Computed values

1. rhombohedral strontium gold germanide Sr2Au3Ge [R-3m], +1.5% biaxial strain in the (0001) plane: HISS theoretical band gap 0.0 eV
2. KAlTe2 [C2], on the lattice of KAlSe2: DFT (PBEsol) theoretical band gap 1.7 eV